Q: What does HSE06 hybrid DFT give for Ca7ZnSn16O40 (space group Fmm2)?
A: The E_f is -1.94 eV/atom.

Task: estimate the the study of a defect in HSE06 (with r2SCAN+rVV10's lattice and size correction) result for V on Mg's site in MgBeTe2 (space group I-42d).
Answer: HSE06 donor charge transition level below the conduction band minimum 2.24 eV, acceptor transition level of the defect above the valence band maximum (HSE06) 2.50 eV and HSE06 ionization energy of the deepest defect level, measured from the nearer band edge 0.61 eV

Q: What does r2SCANh give for alpha-SrSiO3 (space group C2/c)?
A: The net magnetic moment μ is 0.00 μB/atom.

Q: What does HSE06, as a correction to r2SCAN+rVV10 give for stannite Cu2ZnGeS4(102) (space group I-42m)?
A: The ionisation energy calculated with HSE06 is 6.01 eV and the EA (HSE06) is 4.15 eV.

Q: What does r2SCAN+rVV10 give for Ba3PdSb2 (space group Pnma)?
A: The E_f is -1.17 eV/atom.

Q: What does r2SCAN meta-GGA give for CaTaPd6 (space group P4/mmm)?
A: The G is 71 GPa and the Young's modulus (Y) is 184 GPa.

Task: estimate the r2SCAN meta-GGA result for NdMn2 (space group Ama2).
Answer: E_f 0.00 eV/atom

Task: estimate the r2SCAN meta-GGA result for Ni2HfSi (space group Pnma).
Answer: volume 13.3 Å³ per atom